Calculated properties

Formula  Symmetry  System  Theory  Remark  Result
Cd4Cs2KP4Rb  C2/m  (010) plane strained biaxially by -1%  GGA-PBEsol  -  calculated minimum direct band gap 0.312 eV
Al4AsSb3  R3m  -  GGA-PBEsol  -  electron effective mass m* 0.10 m0
Cd3Se5TeZn3  P3m1  (0001) plane strained biaxially by +0.8%  HSE06  doubtful: two programs disagree under PBEsol  hole conductivity effective mass (directional harmonic mean) 0.340 m0
CCaRu  P4/nmm  1.5 GPa  AM05  -  volume per atom 18 Å3/atom
C2NiSc  Amm2  -  GGA-PBEsol  -  theoretical density 5.113 g/cm3; average nearest-neighbour interatomic distance 1.770 Å; length of lattice vector a 3.229 Å; b lattice parameter 4.434 Å; c-axis length 5.792 Å; ⟨d_NN⟩ (Ni site, 4-fold coordination) 1.907 Å
Br2Cl4K2Mn  I4/mmm  uniaxially strained by +2.4% along [001], zero transverse strain  HSE06  -  calculated band gap 1.4 eV
RhCo3  P-6m2  -0.5% uniaxial strain along [0001]  GGA-PBEsol  -  length of lattice vector a 2.556 Å; c-axis length 8.032 Å; theoretical density 10.22 g/cm3; average nearest-neighbour interatomic distance 2.455 Å; d_min(Rh–first shell) 2.556 Å; maximum distance from Rh to its first-shell neighbors 2.563 Å
Cl6CsGeSb  P312  using the CsGeSbBr6 cell parameters  r²SCAN+D3(BJ)  -  calculated minimum direct band gap 3.072 eV